With hybrid DFT (HSE06), we obtain for near-interface N_O plus H in an a-HfO2/a-InGaZn4O7 stack (a-InGaZn4O7 side of interface 1, d = 6.7 Å) (remark: one site in one model; shallow levels aren't counted; the passivant doesn't stay bonded at the defect; includes a wider rearrangement of the stack; a more oxidized form may be more stable; its depth differs with its charge) a stable charge state at the a-InGaZn4O7 VBM of 6 e.